Simulation summary

According to LAK, LiNiH3 (R-3m) has a DOS near E<sub>F</sub> (about ±0.4 eV) of 0.143 states/eV per atom.
At the r²SCAN level, RuRhNiAl3 (P4mm) shows a DOS near E<sub>F</sub> (about ±0.4 eV) of 0.289 states/eV per atom.
According to rev-vdW-DF2, the point defect Cl<sub>S</sub> (next to 3 Ti) in TiPtS<sub>4</sub> (P-3m1) (1 in 16) has a DOS near E<sub>F</sub> (about ±0.4 eV) of 0.342 states/eV per atom.
According to GGA-PBEsol, the point defect Au<sub>Ag</sub> in Ca<sub>3</sub>Pd<sub>2</sub>Ag (P4/mmm) (1 in 4) has a DOS near E<sub>F</sub> (about ±0.4 eV) of 0.402 states/eV per atom.
At the r²SCAN+SOC level, the point defect Ti<sub>Y</sub> (3-fold site) in Y<sub>3</sub>InN<sub>2</sub> (P6<sub>3</sub>/mmc) (1 in 18) shows a DOS near E<sub>F</sub> (about ±0.4 eV) of 0.327 states/eV per atom.
At the GGA-PBEsol level, BaSrNiBiO<sub>6</sub> (I-4m2) shows a DOS near E<sub>F</sub> (about ±0.4 eV) of 0.578 states/eV per atom and a mixing enthalpy with respect to Fm-3m Ba<sub>2</sub>NiBiO<sub>6</sub> and Fm-3m Sr<sub>2</sub>NiBiO<sub>6</sub> of 4.723 meV atom⁻¹.
At the r²SCAN level, a neutral La-on-Al antisite (site 2 of 4) in LaCu4Al8 (Immm) (26-atom cell) shows a DOS near E<sub>F</sub> (about ±0.4 eV) of 0.339 states/eV per atom.
According to r²SCAN, Ba<sub>2</sub>Au (Fd-3m) has a DOS near E<sub>F</sub> (about ±0.4 eV) of 0.885 states/eV per atom.
According to MS-PBEl, the point defect Te<sub>Se</sub> (next to 3 Ba and 3 La) in BaLa<sub>2</sub>Se<sub>3</sub> (P-3m1) (1 in 12) has a DOS near E<sub>F</sub> (about ±0.4 eV) of 0.444 states/eV per atom.
At the HSE level, Ca<sub>2</sub>IrPt<sub>3</sub>Al<sub>4</sub> (C222) shows a DOS near E<sub>F</sub> (about ±0.4 eV) of 0.323 states/eV per atom.
At the HSE level, the point defect Zr<sub>Sc</sub> in NaCl-type ScSe (1 in 16) shows a DOS near E<sub>F</sub> (about ±0.4 eV) of 0.507 states/eV per atom.
According to r²SCAN, the neutral point defect V<sub>Ga</sub> (10-fold site) in YRh<sub>2</sub>PdGa<sub>4</sub> (R-3m) (32-atom cell) has a DOS near E<sub>F</sub> (about ±0.4 eV) of 0.402 states/eV per atom.
At the r²SCAN+SOC level, the point defect Ge<sub>In</sub> (next to 2 Ir) in BaIrIn<sub>4</sub> (Pmma) (1 in 16) shows a DOS near E<sub>F</sub> (about ±0.4 eV) of 0.291 states/eV per atom.
According to LDA, Ti<sub>6</sub>IrCu (Pm-3) has a DOS near E<sub>F</sub> (about ±0.4 eV) of 1.371 states/eV per atom.
According to GFN1-xTB (tight binding), a neutral C-on-Si antisite (site 5 of 12) in Si6C (R3m) (42-atom cell) has a DOS near E<sub>F</sub> (about ±0.4 eV) of 0.097 states/eV per atom.
According to HSE, the neutral point defect O<sub>i</sub> in AuCu<sub>2</sub>Sn<sub>3</sub> (P-3m1) (36-atom cell) has a DOS near E<sub>F</sub> (about ±0.4 eV) of 0.289 states/eV per atom.